First-principles data

Calculations on Ta$_6$C$_5$ [C2/m, No. 12] (biaxial ε$_∥$ = +1%, (001) plane) with DFT-HSE06 yield an electronic density of states near the Fermi level (within about 0.4 eV) of 0.267 states/eV per atom, a strain energy per atom of 4.112 meV/atom and an average in-plane stress (tensile positive) of 5.439 GPa.
With DFT-PBEsol, we obtain for K2BaMo2O8 [R-3m] (+1% uniaxial strain along [1-100]) a lowest optical-branch frequency at the BZ center (negative for an imaginary mode) of -40.50 1/cm, a mean high-frequency relative permittivity of 3.119 and a direction-averaged n(0) of 1.766.
With rVV10, we obtain for W2Zr2S7Se [P3m1] an E$_f$ of -1.06 eV per atom.
Calculations on B$_6$P$_2$AsSb$_3$ [P3m1, No. 156] with DFT-r2SCAN yield a lowest optical-branch frequency at the BZ center (negative for an imaginary mode) of 68.66 1/cm.
With OFR2, we obtain for LaIn2 [Fd-3m] an electronic density of states near the Fermi level (within about 0.2 eV) of 0.591 states/eV per atom.
With LDA+U+SOC, we obtain for YIr [P6$_3$/mmc, No. 194] (cell parameters taken from LaIr) (remark: doubtful) an electronic density of states near the Fermi level (within about 0.2 eV) of 0.859 states/eV per atom.
Calculations on Mg2Sc2Au3Zn [P-4m2] with r²SCAN+SOC yield an E$_f$ of -0.70 eV per atom.
Calculations on RbLiO$_2$ [P6$_3$/mmc, No. 194] with DFT-r2SCAN yield a hole eff. mass (directional harmonic avg.) of 1.772 m_e.
Calculations on TiMo3S2Se6 [P3m1] (-4.5% biaxial strain in the (0001) plane, other dimensions held) with r²SCAN+D3(BJ) yield a nearest-neighbor distance averaged over all atoms of 2.458 Å, a shortest Ti nearest-neighbour distance of 2.484 Å and a first-shell Ti bond distance (max.) of 2.490 Å.
With SevenNet-0 (machine-learned potential), we obtain for TiCu$_2$Al [P6$_3$/mmc, No. 194] an elastic modulus C$_{44}$ of 23.64 GPa, a Poisson's ratio (Hill) of 0.390, a speed of sound (longitudinal, polycrystalline) of 5.242 km/s, a polycrystalline shear wave velocity of 2.228 km/s and a θ$_D$ from the mean sound velocity of 309.0 K.
Calculations on La$_3$MgN [P4/mmm, No. 123] with WC yield a computed E$_g$ of 0.00 eV.
With DFT-r2SCAN, we obtain for Ga$_4$SiO$_8$ [C2/m, No. 12] a lowest optical-branch frequency at the BZ center (negative for an imaginary mode) of 108.2 1/cm, a mean high-frequency relative permittivity of 3.469 and a direction-averaged n(0) of 1.863.
Calculations on B$_5$N$_4$P [I$\bar{4}$, No. 82] (+1.6% [001] uniaxial strain) with DFT-HSE06 yield a computed E$_g$ of 4.22 eV.
Calculations on In2GaAlP4 [P3m1] with DFT-PBEsol (remark: without LO-TO splitting) yield a top zone-centre optical mode of 431 1/cm.
With DFT-PBEsol, we obtain for BaCuAl6 [P4/mmm] an elastic modulus C$_{33}$ of 143.2 GPa, an elastic modulus C$_{44}$ of 46.68 GPa, a Poisson's ratio (Hill) of 0.231, a speed of sound (longitudinal, polycrystalline) of 5.802 km/s, a polycrystalline shear wave velocity of 3.433 km/s and a θ$_D$ from the mean sound velocity of 417.6 K.
Calculations on CaAgSeI [R$\bar{3}$m, No. 166] with PET-OMat-S+D3(BJ) (machine-learned potential) yield an E$_f$ of -1.26 eV per atom.